First-principles data

An atomically thin sheet of S4 Se2 Sn2 Ti1 in C2/m, no. 12 (1-layer slab) was studied in PBE+D3(BJ), where its density of states within about 0.2 eV of the Fermi energy equals 0.163 states/eV per atom.
A Se substitutional on Sb (Se_Sb) in ordered In₀.₅Al₀.₅Sb in P-4m2, no. 115 (on 1 of 16 sublattice sites) was studied in GGA-PBE (remark: doubtful), where its substitution energy equals -0.44 eV.
When Si (Fd-3m) is measured, the vacancy formation energy is 3.6 eV (error 0.5 eV). Within MACE-MPA-0 (machine-learned potential), a neutral lattice vacancy (Vac_Si) in beta-tin Si in I4₁/amd, no. 141 (32-atom supercell, referenced to the pure elements) is found to have a formation enthalpy of 0.79 eV.
Within GGA-PBEsol, a (11-20) slab of Al2 O3 in R3m, no. 160 (thickness t = 4.5 Å) is found to have an ionization potential of 6.42 eV.
In experiments on the (110) surface of GaP (F-43m), the surface energy is 1.9 J/m² (zinc-blende, (110) face). A (110) slab of 3C-GaP (thickness t = 15.4 Å) was studied in MACE-MPA-0 (machine-learned potential), where its specific surface energy equals 0.74 J/m^2.
Cd6 S3 Se1 Te2 in P31m, no. 157 was studied in PET-OMat-S (machine-learned potential), where its volume per atom equals 30.0 A^3/atom.
A (111) film of LiZn (about 14 Å thick, with Cu for the outermost Li) was studied in GGA-PBEsol, where its calculated band-gap energy equals 0.00 eV.
Within GGA-PBE, the (10-10) surface of 4H-SiC in P63mc (10.7 Å film, hydrogen-capped) is found to have an electron affinity χ of 2.42 eV.
Within r²SCAN, Hf3Zr3N6S2O in Cm is found to have an average distance between O and its 4 nearest neighbours of 2.429 Å and an average distance between S and its 4 nearest neighbours of 2.616 Å.
A (010) slab of monoclinic HfO₂ (thickness t = 7.8 Å) was studied in GGA-PBE, where its ionization potential equals 3.78 eV.
Within GGA-PBE, C3 Hf1 Ta2 in Immm, no. 71 is found to have a lowest Γ-point phonon frequency excluding acoustic modes (imaginary reported as negative) of 122.8 cm-1.
Al5P3Sb2 in I-4m2 was studied in GGA-PBEsol, where its a-axis lattice constant equals 4.064 Å, its unit-cell edge length c equals 28.67 Å, its ρ equals 3.305 g/cm³, its mean nearest-neighbor separation equals 2.451 Å and its shortest interatomic distance d_min equals 2.407 Å.
Cr1 Mo2 in I4/mmm, no. 139 was studied in GGA-PBEsol, where its density of states within about 0.2 eV of the Fermi energy equals 0.699 states/eV per atom and its mean Fermi speed equals 5.847 10⁵ m/s.
Cd4ZnSe5 in I-4m2 was studied in GGA-PBEsol (remark: doubtful), where its static dielectric constant ε_0 equals 12.1.
Within optB88-vdW, a neutral Se vacancy defect (Vac_Se) (site 1 of 4) in Mo3 S4 Se4 Ta1 in P3m1, no. 156 (36-atom supercell, referenced to the pure elements) (remark: doubtful: it includes the strain energy of another functional's geometry) is found to have a formation enthalpy of 2.66 eV.
Within PBE+D3(BJ), an atomically thin sheet of Sb2 Se1 Te2 in R3m, no. 160 (3L) is found to have a cleavage energy of 0.52 J/m^2.
Within GGA-PBEsol, the (001) surface of Fe2CoPd in Cmcm (4.0 Å film) is found to have a density of states within about 0.2 eV of the Fermi energy of 0.948 states/eV per atom, a spin polarisation near the Fermi level of -63.26 % and a highest spin moment of any atom of 2.984 Bohr magnetons.
A (11-20) slab of ordered Sn₀.₅Ge₀.₅Se₀.₅Te₀.₅ in R3m, no. 160 (thickness t = 8.5 Å) was studied in HSE06, where its ionization potential equals 5.04 eV.
Au3 K2 Rb1 Sb2 in R3m, no. 160 was studied in r2SCAN+D3(BJ), where its ΔH_f equals -0.51 eV atom⁻¹.
An As substitutional on Se (As_Se) (next to 3 Ga) in ordered In₀.₇₅Ga₀.₂₅Te₀.₅Se₀.₅ in P3m1, no. 156 (on 1 of 8 sublattice sites) was studied in LDA, where its calculated ε(lowest unoccupied) − ε(highest occupied) equals 0.000 eV.
Within GGA-PBEsol, a neutral Hf vacancy defect (Vac_Hf) (site 1 of 2) in ordered HfMo₀.₅W₀.₅O₅ in Cm, no. 8 (28-atom supercell, referenced to the pure elements) is found to have a formation enthalpy of 13.58 eV.
A (11-20) slab of Cu1 Mn1 in R-3m, no. 166 (thickness t = 9.0 Å) was studied in GGA-PBE (remark: not the ground state), where its mean nearest-neighbor separation equals 2.555 Å, its distance between the top and bottom atomic planes of the slab equals 8.264 Å and its shortest interatomic distance d_min equals 2.494 Å.
Within GGA-PBE, a N substitutional on O (N_O) (next to 1 Ru and 2 Ti) in O4 Ru1 Ti1 in P-42₁m, no. 113 (12.5% N-doped) is found to have a density of states within about 0.4 eV of the Fermi energy of 0.531 states/eV per atom.
Within GGA-PBE, a (100) slab of N4 Na1 Sc1 Zn4 in P2/m, no. 10 (thickness t = 5.8 Å) is found to have a calculated minimum direct band gap of 1.145 eV.
Within LDA, an atomically thin sheet of 2H-WSSe in P6₃mc, no. 186 (3L) is found to have a directionally averaged hole effective mass (harmonic mean) of 1.029 m_e.
Within r²SCAN, C1 Hf4 N2 in I4/mmm, no. 139 is found to have an a-axis lattice constant of 4.531 Å and a unit-cell edge length c of 9.244 Å.
A Si substitutional on P (Si_P) in ordered LiZnAs₀.₇₅P₀.₂₅ in P-43m, no. 215 (on 1 of 4 sublattice sites) was studied in GGA-PBEsol (remark: doubtful: it includes the strain energy of another functional's geometry), where its substitution energy equals 1.47 eV.
Co2 Fe3 Ni1 in Cmmm, no. 65 was studied in PET-OMat-S (machine-learned potential), where its ΔH_f equals -0.01 eV atom⁻¹.
F8 I3 Sb1 in P-1, no. 2 was studied in PBE+D3(BJ), where its mean nearest-neighbor separation equals 2.010 Å and its mean F NN distance equals 1.931 Å.
Within LDA, CaN2 in I4/mmm is found to have a density of states within about 0.4 eV of the Fermi energy of 0.462 states/eV per atom.
Within SCAN, a neutral Ge vacancy defect (Vac_Ge) (next to 3 Si and 1 Sn) in ordered Sn₀.₁₂₅Ge₀.₆₂₅Si₀.₂₅ in P3m1, no. 156 (32-atom supercell) is found to have a density of states within about 0.4 eV of the Fermi energy of 0.216 states/eV per atom.
The (010) surface of ZrMo2N3 in Cmc21 (22.5 Å film) was studied in MACE-MPA-0 (machine-learned potential), where its specific surface energy equals 1.52 J/m^2.